Calculated properties

| formula | space group | system | functional | remark | result |
|---|---|---|---|---|---|
| amorphous SiO2 with 4.1 Si-CH3 per nm² | - | etch step (*O)3Si(CH3) + H2O(g) → (*O)3Si(OH) + CH4(g) (H2O replacing CH3), at the Si that starts bonded to O at 1.62, O at 1.64, O at 1.67 and C at 1.85 Å, whose 1.85 Å bond breaks, 1.45 nm² cell | HSE06-D3(BJ)//r2SCAN+rVV10 with a CCSD(T) cluster correction | not checked against measurements; one patch of a glass that a learned potential made; one site of one small amorphous model | energy change on adsorption of the intact reactant (negative if bound) -0.33 eV |
| amorphous indium zinc oxide with an atomic In:Zn ratio of 1:1 | - | In atom (neighbours O at 2.04, 2.07, 2.30 and 2.43 Å; nearest metal Zn at 2.80 Å; 1.98 Å from the defect) with the most spin in its sphere at an O vacancy (charge +1; the missing O was bonded to 1 In and 2 Zn; nearest metals Zn at 1.8 Å, In at 2.0 Å, Zn at 2.3 Å, Zn at 3.4 Å and Zn at 3.5 Å) | r2SCAN meta-GGA | not checked against measurements; a learned potential made the glass; this method's Ga and In couplings were 30 to 70% too small in two measured radicals; the isotropic part lacks core polarization; this form is never the stable one in HSE06 | isotropic hyperfine constant A_iso of ¹¹⁵In 3061 MHz; principal ¹¹⁵In hyperfine coupling constant of least magnitude 2970 MHz; intermediate-magnitude principal value of the ¹¹⁵In hyperfine tensor 2976 MHz; ¹¹⁵In HFCC (largest-magnitude principal component) 3237 MHz |
| trivalent Si center back-bonded to two Si atoms and one O atom near the Si(001)/SiO₂ interface | - | 1.2 Å into the Si from interface 1, total charge -1, reaction: Si-H → H in one of that atom's back bonds | HISS | one path at one site in one model; a carrier stays in the bands, so the reacting atoms have another charge; the same calculation in HSE06 missed its lab check | ETS − EIS 2.27 eV; back-reaction barrier, Eb,rev 0.17 eV; reaction energy (negative = exothermic) 2.11 eV |
| low-density amorphous InGaZnO₄ (5.24 g/cm³) | - | In atom (bonded to 5 O; to 6 O without the defect; 2.85 Å from the defect) at interstitial H (charge -1; as a hydroxyl; nearest metals Ga at 2.5 Å, In at 2.6 Å, In at 2.9 Å, Ga at 2.9 Å and In at 3.0 Å) | r2SCAN meta-GGA | such values missed their lab check, which had only other elements; a learned potential made the glass; metals trap two of the electrons, and in HSE06 such forms are almost never as stable as charge +1; includes a lasting rearrangement of the glass | ¹¹⁵In NMR quadrupolar coupling parameter C_Q 150 MHz; quadrupole asymmetry parameter η 0.28 |
| HfO2 | Pca21 | F on O's site, charge 0, spin 1/2, on the O site with 3 Hf at a mean 2.10 Å, about C1 symmetry, nucleus: Hf with 6 O at 2.06 to 2.38 Å and 1 F at 2.19 Å, with the most spin | HSE06 hybrid DFT | hardly checked against measurements for such a metal; this charge is never the stable one; the electron may be partly the host's own; the orbital term is left out, and may be large; the isotropic part lacks core polarization | ¹⁷⁷Hf isotropic hyperfine parameter a_iso -10.1 MHz; axial part (A∥ − A_iso)/2 of the ¹⁷⁷Hf hyperfine tensor 6.59 MHz |
| alpha-Al₂O₃ | R3̄c | H-Zr pair (Hᵢ–Zr_Al), charge -1, C3 symmetry, local vibrational mode: the highest of 2, mainly a stretch of Zr-H | r2SCAN meta-GGA | - | H→D isotope shift of the defect's harmonic vibrational frequency -667.5 cm^-1; harmonic H/D frequency ratio with the defect's H replaced by D 1.404 |
| amorphous indium gallium oxide with an atomic In:Ga ratio of 1:1 | - | O atom (bonded to 1 In and 2 Ga; 3.42 Å from the defect) at interstitial H (charge -1; as a hydroxyl; nearest metals Ga at 2.5 Å, In at 2.7 Å, Ga at 2.8 Å, In at 3.1 Å and Ga at 3.3 Å) | r2SCAN meta-GGA | not checked against measurements; a learned potential made the glass; it may ionize in a larger cell; metals trap two of the electrons, and in HSE06 such forms are almost never as stable as charge +1; includes a lasting rearrangement of the glass; without the cell's charged background, about 0.2 eV higher per unit of positive charge; with the core hole its sign may differ | O 1s binding energy shift in the initial-state approximation, relative to the O mean in the pristine film 0.46 eV; initial-state O 1s core-level binding energy shift relative to the same atom in the defect-free structure -0.05 eV |
| amorphous Si₄₄O₆₆ (SiOₓ, x = 1.5) | - | reaction Si-O + HF → Si-F + H-O of one molecule with one Si-O bond, a single typical 1.64 Å bond between the attacked Si (bound to 4 O) and the leaving O (bound to 2 Si, bond angle 124°) | r2SCAN+rVV10 | not checked against measurements; the glass is a bond-switching model | energy of the unreacted molecule adjacent to the bond vs. the isolated molecule and guest-free glass -0.52 eV |
| the aqueous oxidation of the Si-Si bond of Si(SiH3)(OH)F-SiH3 (a cluster model of silicon) by HO2⁻ | - | 3 further explicit waters, etchant at 1 mol/L, multistep oxidation | ωB97M-V/C-PCM//B3LYP-D4 | this method missed its lab check | ΔG(separated reactants → reactant complex) at 25 °C -28.9 kJ/mol; ΔG‡(TS1) relative to separated reactants (Si–O formation + 2 H transfers, 25 °C) 8.0 kJ/mol; Gibbs free energy of the intermediate (adduct) relative to the separated reactants at 25 °C -44.3 kJ/mol; G_rel of TS2 (Si–O formation, Si–Si and O–O scission, 25 °C, zero at isolated reactants) -14.0 kJ/mol; G(product complex) − G(separated reactants) at 25 °C -576.1 kJ/mol |
| Rh on Ti's site in amorphous Ti42Si8N50 | - | mean over sites | r2SCAN meta-GGA | not checked against measurements; a learned potential made the glass; some hops don't start from their lowest state; sites were chosen for an easy hop of the host's atom | hopping barrier to a neighbouring vacant Ti site 1.04 eV |
| CeF₆³⁻ (aq) | - | doublet state, octahedral geometry | ωB97M-V/SMD//B3LYP-D4 with no outer waters | - | E_HOMO -6.780 eV; energy of the lowest unoccupied molecular orbital (which may be diffuse) 0.744 eV; ΔG_solv (implicit solvent) -1743.6 kJ/mol; dipole moment (origin at the center of mass) 0.02 D |
| gaseous AlCl2(OMe)⁺ | - | doublet, cation of: dichloro(methoxo)aluminium | ωB97X-D3(BJ) | - | q_Hirshfeld(Al) 0.72 e; Hirshfeld net atomic charge on each chlorine -0.07 e; net Hirshfeld charge on the methoxide ligand 0.43 e; Hirshfeld spin density on Al 0.01; Hirshfeld spin population ρ_spin of each Cl 0.02; Hirshfeld spin pop. on OMe 0.94 |
| In₂O₃ in the amorphous state | - | In atom (bonded to 6 O; 2.52 Å from the defect) at interstitial H (charge +1; as a hydroxyl; nearest metals In at 2.5 Å, In at 2.5 Å, In at 2.6 Å, In at 2.7 Å and In at 2.8 Å) | LAK on r2SCAN geometries | such values missed their lab check, which had only other elements; a learned potential made the glass | ¹¹⁵In NMR quadrupolar coupling parameter C_Q 124 MHz |
| a-Si₃N₄ (NH₂: 4.3 nm⁻², NH: 4.3 nm⁻²) after Mo(cht)(CO)₃(g) → Mo(cht)(CO)₂(ads) + CO(g) | - | reaction Mo(cht)(CO)2* + H2 → Mo(cht)(CO)(H2)* + CO, lateral cell area: 1.16 nm² | r2SCAN+rVV10 | its edge-sharing tetrahedra may be unusually reactive; one patch of a glass that a learned potential made; the slab has a lower form | Mo–H bond length of the newly formed bond in the product 1.82 angstrom |
| hexagonal Sc | P6₃/mmc | I2-type BSF on (0001) | r2SCAN meta-GGA | rough | expansion normal to the fault plane 0.11 angstrom |
| In-doped 3C-SiC (F-43m) with 3.12% of the C sites substituted (1.5×10²¹ cm⁻³) | - | periodic dopants in charge state q = 0, undoped lattice parameters from r2SCAN, w/o SOC | HSE06 on r2SCAN geometries | not checked against measurements | doping-induced shift ΔE of the lowest sublevel of the split CB edge for minority-spin electrons -0.247 eV; spectral weight, lowest split CBM level (minority spin) 29 %; energy shift on doping of the second-lowest component of the split conduction band minimum in the minority-spin channel 0.179 eV; CBM spectral weight in the second lowest of its split levels (minority spin) 64 % |